Simulation summary

formula  symmetry  system  method  remark  result  experiment
Hf4Si4P2ICl  I4mm, no. 107  -  MS2  doubtful: it includes the strain energy of another functional's geometry  enthalpy of mixing ΔH_mix from the P4mm end members Hf2Si2PI and Hf2Si2PCl 23.08 meV per atom  -
MnS2  Pa-3  -  LDA  -  DOS within ~0.4 eV of EF 0.774 states/eV per atom; spin polarization ratio near the Fermi energy -94.45 %; largest on-site spin moment 1.083 Bohr magnetons  MnS2 (pyrite, Pa-3): ordered moment = 5 μB (for Mn)
LiAg2Br3(100) slab  Cmmm, no. 65  8.4 Å slab  WC  -  specific surface energy 0.21 J/m^2  -
Al2InGa2P3As2  Cm, no. 8  -  PBE  -  formation energy from the elements -0.42 eV per atom  -